DFT results

We ran r2SCAN+rVV10 on the (110) surface of mercury zinc telluride Hg3ZnTe4 (I-42m, no. 121) and found that its semilocal ionization energy is 5.05 eV and its depth of the conduction band minimum below the vacuum level in semilocal DFT is 4.91 eV.
When a neutral I vacancy in AgAuI4 (C2/c) is calculated with r2SCAN+rVV10, the vacancy-induced change in total magnetic moment is 1 Bohr magnetons.